{"compound": "tetragonal ordered Sn0.5Ge0.5O2", "space_group": "I-4, #82", "method": "revPBE", "mean atomic volume [Å³ per atom]": 20}